When a thin film exposing the (010) face of Cs2HOCl (about 9 Å thick (on the ordered crystal's own axes), with K for the outermost Cs) is calculated with HSE, the ionization potential is 5.88 eV.
When a two-dimensional (2D) nanosheet of CaTlTeI [R3m, no. 160] (1 layer) is calculated with LDA (remark: doubtful), the ionization potential is 6.08 eV.
When a two-dimensional (2D) nanosheet of Sc2Se3 [P-3m1, no. 164] (3 layers) is calculated with LDA, the ionization potential is 6.44 eV.
When a two-dimensional (2D) nanosheet of Sb2S3 [P21/c, no. 14] (2 layers) is calculated with rVV10, the ionization potential is 5.74 eV.
We ran HSE on a (010) slab of In2Al2AsSb3 [P1, no. 1] (11.0 Å film) and found that its ionization potential is 5.11 eV.
When the (010) surface of Ga5AlN3Sb3 [Cm] (16.7 Å film) is calculated with HSE, the ionization potential is 4.98 eV.
When a two-dimensional (2D) nanosheet of AgGaP2Se6 [P-31c, no. 163] (1 layer) is calculated with SCAN, the ionization potential is 5.67 eV.
We ran HSE on the (010) surface of Fr2Na3Br5 [C2/m] (4.7 Å film) and found that its ionization potential is 6.23 eV.
When a (010) slab of BaC2 [C2/c, no. 15] (7.1 Å film) is calculated with HSE (remark: doubtful: the cells may differ in a second way, such as a distortion that only some of them made, so their differences needn't come from the stated change), the ionization potential is 4.74 eV.
When the (10-10) surface of SrSiV2O8 [P-3] (13.8 Å film) is calculated with BEEF-vdW, the ionization potential is 8.57 eV.
When a (10-10) film of Li3LaAs2 (about 11 Å thick, with Cu for the outermost Li) is calculated with HSEsol, the ionization potential is 5.13 eV.
We ran MS2 on a sheet of Ge2SeTe [Pmc21] (1 layer) and found that its ionization potential is 4.41 eV.